First-principles data

Q: What does LAK give for Tl$_3$AsSe$_3$ in R3m?
A: The formation energy is -0.43 eV per atom.

Task: estimate the SevenNet-l3i5 (machine-learned potential) result for Ge3SSeTe in P3m1 (remark: doubtful: it relaxed to a cell whose proportions differ from the given one's by over 8%).
Answer: formation energy -0.16 eV per atom

Q: What does PET-MAD-S 1.6 (machine-learned potential) give for HfTi$_2$V$_2$N$_5$ in Immm?
A: The formation energy is -1.65 eV per atom.

Task: estimate the PET-MAD-S 1.6 (machine-learned potential) result for NbMo$_2$ in P-3m1.
Answer: formation energy 0.34 eV per atom

Task: estimate the DFT (LDA) result for CdSn$_3$O$_4$ in Amm2.
Answer: formation energy -1.25 eV per atom

Q: What does SevenNet-l3i5 (machine-learned potential) give for Al2GaInN4 in Pm?
A: The formation energy is -0.78 eV per atom.

Q: What does DFT (PBE) give for BaAlBTiO$_6$ in R3?
A: The formation energy is -2.85 eV per atom.

Task: estimate the revPBE result for ordered AlP$_{0.5}$As$_{0.5}$ in R3m (remark: doubtful: it includes the strain energy of another functional's geometry).
Answer: formation energy -0.55 eV per atom

Q: What does DFT (PBE) give for orthorhombic NiSi in Pnma?
A: The formation energy is -0.50 eV per atom.
In experiments on it, the formation enthalpy is -89.9 kJ/mol (298 K).

Task: estimate the PET-MAD-S 1.6 (machine-learned potential) result for Pt$_3$AuBi$_2$Sn$_2$ in P3m1.
Answer: formation energy -0.33 eV per atom

Task: estimate the PET-MAD-S 1.6 (machine-learned potential) result for NaAlGe in P4/nmm.
Answer: formation energy -0.26 eV per atom

Task: estimate the DFT (LDA) result for Ga$_3$AsSb$_2$ in I-4m2.
Answer: formation energy -0.17 eV per atom

Q: What does DFT (PBEsol) give for TiTaAl$_4$ in Amm2 (remark: doubtful: it includes the strain energy of another functional's geometry)?
A: The formation energy is -0.33 eV per atom.

Q: What does DFT (PBEsol) give for ordered Sn$_{0.4}$Ge$_{0.6}$ in Cm?
A: The formation energy is 0.05 eV per atom.

Task: estimate the DFT (PBEsol) result for GeSi$_5$ in Imm2.
Answer: formation energy 0.01 eV per atom

Q: What does DFT (PBE) give for WMoN2 in R3 (remark: doubtful: it includes the strain energy of another functional's geometry)?
A: The formation energy is -0.49 eV per atom.